Calculated properties

1. C-type lanthanum oxide, La-site Ag, Wyckoff position 24d, coordinated by 6 O at an average distance of 2.45 Å: HSE (remark: this charge state isn't settled) distance between Ag and its nearest neighbor O in the -2 charge state 2.26 Å, Ag dopant offset from the lattice site at q = -2 0.82 Å, distance between Ag and its nearest neighbor O in the -4 charge state 2.53 Å, Ag dopant offset from the lattice site at q = -4 1.29 Å